Simulation summary

According to DD-PBE0 on HSE06 geometries, interstitial O in α-quartz SiO2 in P3221 (charge +1, spin 1/2, about C1 symmetry, nucleus: O with 1 O at 1.31 Å and 1 Si at 1.77 Å, part of the defect, 1.31 Å from the atom with the most spin) has an isotropic hyperfine parameter a for ¹⁷O of -61.4 MHz, a ¹⁷O anisotropic hfi parameter (A∥ − a)/2 of -88.9 MHz, an e²qQ/h for ¹⁷O of -13.6 MHz and a Voronoi spin population of the atom of 0.483 electrons.